First-principles data

Q: What does r2SCAN meta-GGA give for hexagonal Cu6InSn [P-6m2, #187]?
A: The stiffness matrix element C11 is 163 GPa, the stiffness matrix element C12 is 97.7 GPa, the stiffness matrix element C13 is 96.0 GPa, the stiffness matrix element C33 is 219 GPa and the stiffness matrix element C44 is 54.0 GPa.

Task: estimate the r²SCAN shifted to the HSE06 gap result for rhombohedral Na6Sr3P4S16 [R3m, #160].
Answer: photon energy hν at the 1 per micron onset of direct absorption 3.93 eV, calculated offset of the absorption onset above the band gap 0.46 eV, photon energy hν at the 10 per micron onset of direct absorption 4.93 eV, linear absorption coefficient (direct transitions, 589 nm) 0.00 per μm and ideal solar cell efficiency for a 0.5 μm thick absorber with direct absorption only 0.2 %

Q: What does r²SCAN+rVV10 give for orthorhombic Cs2FeTe3 [Cmcm, #63]?
A: The calculated fundamental gap including spin–orbit effects is 0.00 eV.

Task: estimate the r2SCAN meta-GGA result for tetragonal SrCu4AsP2 [P4/mmm, #123].
Answer: elastic shear modulus 45.0 GPa, Young's modulus (Y) 117 GPa, Poisson's ratio ν 0.30, crystallographic density Dx 6.22 g cm⁻³, K 98.5 GPa and universal anisotropy index A^U 0.58